DFT results

We ran r2SCAN+rVV10 with HSE06 band edges on substitutional Cr on the Bi site (Cr_{Bi}) in tellurobismuthite (bismuth telluride) (under the most favourable growth conditions for the dopant, Δμ_Cr = -0.48 eV and Δμ_Bi = -0.01 eV relative to the elemental phases) (remark: not checked against measurements) and found that its formation energy (charge 0, Fermi level at VBM) is 0.49 eV, its formation energy (charge -1, Fermi level at VBM) is 1.30 eV and its defect formation energy E^f for a mid-gap Fermi level is 0.49 eV.
When the reaction aniline → NHPh* + H* (by N-H scission, opening one of the surface's Si-N bonds) on β-Si3N4(0001) with 6.0 Si-H and 6.0 NH per nm² (1.50 nm² cell, gas at 10 Pa) is calculated with transition-state theory on optB88-vdW//r2SCAN+rVV10 (remark: r2SCAN+rVV10 missed its lab check on sticking probabilities; the product can fall back, so it assumes a further step that takes 1 s; with estimated vibrations), the log10 of the net rate per site in s⁻¹ at 150 °C, for this reaction in the absence of competing ones is -26.0, the log10 of the net rate per site in s⁻¹ at 250 °C, for this reaction in the absence of competing ones is -23.7, the log10 of the net rate per site in s⁻¹ at 350 °C, for this reaction in the absence of competing ones is -22.1 and the log10 of the net rate per site in s⁻¹ at 450 °C, for this reaction in the absence of competing ones is -20.9.
We ran transition-state theory on r2SCAN+rVV10 on the reaction Si-H* + Si2Cl6 → Si-Si(SiCl3)Cl2* + HCl (ligand exchange on a hydrogen-ended surface; SiCl3 = trichlorosilyl) on Si(100)-(2×1), with one H on each dimer atom (1.18 nm² cell) (remark: not checked against measurements) and found that its log10 of the surface reaction rate constant in s⁻¹, starting from the adsorbed state, at 300 °C is -3.0 and its log10 of the surface reaction rate constant in s⁻¹, starting from the adsorbed state, at 400 °C is -0.6.
When an O atom (bonded to 2 Ga and 1 Zn; to 1 In, 2 Ga and 1 Zn without the defect; 3.20 Å from the defect) at an O vacancy (charge 0; the missing O was bonded to 3 In and 1 Zn; nearest metals Zn at 1.8 Å, In at 2.1 Å, In at 2.6 Å, In at 2.7 Å and Ga at 3.1 Å) in amorphous oxide with a metal composition of In:Ga:Zn = 4:2:3 is calculated with r2SCAN meta-GGA (remark: not checked against measurements; a learned potential made the glass; with the core hole its sign may differ), the O 1s BE shift (initial state only) vs. mean O BE of the defect-free film is -0.43 eV and the initial-state contribution to the O 1s binding energy shift, referenced to the same atom with no defect present is -0.28 eV.
When AlTa3C2 MAX phase (r2SCAN-relaxed structure) is calculated with r2SCAN with spin–orbit coupling, the (ρ₀λ)_a, constant mean free path is 111 ×10⁻¹⁶ Ω m², the product of bulk resistivity and electron mean free path for current along c, with constant mean free path is 131 ×10⁻¹⁶ Ω m² and the resistivity-mean free path product ρλ in the constant-λ approximation (from the orientationally averaged conductivity) is 117 ×10⁻¹⁶ Ω m².
We ran ωB97M-V//ωB97X-D3(BJ) on the gas-phase dissociation Ta(NtBu)(NEtMe)2⁻ → Ta(NEtMe)2 + NtBu⁻ (remark: not checked against measurements) and found that its E_diss at 0 K is 6.07 eV.
When interstitial Ru in amorphous W4N (starting positions at the largest voids, after relaxation, mean over sites) is calculated with r2SCAN meta-GGA (remark: a learned potential made the glass), the Bader effective charge of Ru at the easiest hop's saddle, positive for electron loss is -0.38 e, the Bader volume of Ru at the transition state of the easiest hop is 15.8 Å³, the magnetic moment of Ru at the saddle point of the lowest-barrier hop is 0.0 μB and the d_NN(Ru) at the saddle point of the lowest-barrier hop is 2.11 Å.
We ran ωB97M-V/SMD//B3LYP-D4 with no outer waters on the aqueous conversion of [ScCl(H2O)7]²⁺ (square antiprismatic, singlet) to [ScCl(H2O)5]²⁺ (octahedral, singlet) (balancing H2O in the liquid state) (remark: not checked against measurements) and found that its ΔG°(25 °C) is -19.2 kJ/mol.
We ran RPBE//PBE0-D3(BJ) on the gas-phase reaction Al(dmap)I2 → Al(CH3N(CH2)CH3)I2 + CH3CHO (dmap: 1-dimethylamino-2-propoxide) (remark: the same calculation in ωB97M-V missed its lab check on main-group barriers) and found that its activation enthalpy at 298 K (one step) is 219.5 kJ/mol.
When the band of the Ge-H stretch of GeH bonded to three Ge (2 modes per cell) at the reacting site after the step PH3(g) → PH2* + H* (at two bonded surface atoms (bare Ge and bare Ge)) on Ge(110) covered with hydrogen except at the reacting site (slab model with a cell area of 1.4 nm²) is calculated with DFT (PBEsol) (remark: not checked against measurements; the product may have lower forms), the infrared band strength per cell for out-of-plane polarisation is 20 km/mol.
When H2O2 on fluorinated β-Ga2O3(010) (2.9 terminal F and 8.7 bridging F per nm²) (intact molecule, surface coverage 0.73 nm^-2) is calculated with r2SCAN+rVV10 (remark: the surface is metastable, as it has a lower form; a bond of the surface opens), the surface deformation energy is 1.17 eV, the ΔE_def of the adsorbate is 0.23 eV, the interaction energy of adsorbate and substrate frozen in their adsorbed geometries is -3.01 eV, the nonlocal vdW term of the adsorption energy is -0.18 eV, the adsorption-induced change in zero-point energy is 0.06 eV and the highest-frequency harmonic mode of the adsorbate is 3446 1/cm.
We ran r2SCAN meta-GGA on the Zr vacancy (V_{Zr}) in monoclinic zirconia (spin magnetic moments of 0 and 1 μB in charge states 0 and -1, respectively) (remark: a lower electronic state was found; one vibration describes it poorly; such values missed their lab check) and found that its Huang–Rhys factor in charge state 0, starting from the geometry of charge state -1 is 27, its effective vibrational energy ħΩ of the charge 0 state along the 0/-1 configuration coordinate is 54 meV and its effective vibrational energy ħΩ of the charge -1 state along the 0/-1 configuration coordinate is 28 meV.
We ran DFT (PBEsol) on interstitial O at the 1/2⟨111⟩ screw dislocation in Ta (tantalum) in Im-3m, no. 229 (dislocation with b = 1/2⟨111⟩ lying along ⟨111⟩, defect–image distance 8.5 Å along the line) and found that its d_NN(O) at the dislocation core is 2.07 Å, its net charge of O at the dislocation core from Löwdin population analysis is -0.49 e, its lowest-energy site to core center distance is 3.8 Å and its excess Voronoi volume of its most stable site in the clean dislocation core is 1.2 %.
When an interstitial Pd atom (Pd_{i}) in wurtzite aluminum nitride is calculated with G0W0@r2SCAN + r2SCAN relaxation energies (remark: a lower state may be missing; less sure for a partly filled d or f shell; a charge may not be stable; the host's gap may be too narrow; not converged with the cell's size; not checked against measurements), the (0/-2) defect level above the top of the valence band is 5.92 eV.
When SiH2Br* on Si-terminated t-WSi2(112) is calculated with rev-vdW-DF2 (remark: this method missed its lab check), the formation energy taking SiH4(g), HBr(g) and H2(g) as reference states is -1.74 eV.
When an H atom (of a hydroxyl; nearest O at 0.979 and 2.02 Å; its O has Ga at 1.92 Å (which has 5 O), Zn at 2.09 Å (4 O), Zn at 2.13 Å (4 O)) at interstitial H (charge +1; as a hydroxyl; nearest metals Zn at 2.4 Å, Zn at 2.4 Å, Zn at 2.4 Å, Ga at 2.4 Å and In at 2.7 Å) in a-InGaZnO4 at a low density of 5.53 g/cm³ is calculated with r2SCAN meta-GGA (remark: such values missed their lab check, which had only other elements; a learned potential made the glass), the NQCC C_Q for ²H is 0.253 MHz and the asymmetry parameter η of the electric field gradient tensor is 0.05.